amorphous Al₂O₃ with 7.2 OH groups/nm², surface Al atom (bonded to 5 O, and to O of the adsorbate; 1.9 Å below the adsorbate-free surface's top heavy atom) beside intact adsorbed acetic acid, areal coverage of 0.90 per square nanometer; r²SCAN on r²SCAN+rVV10 geometries (remark: one small patch, and a learned potential made the glass; the surface is metastable, as it has a lower form); atoms-in-molecules (AIM) charge on Al in the ground state: 2.53 e; Bader atomic charge q(Al) in the core-hole final state, hole charge counted: 2.98 e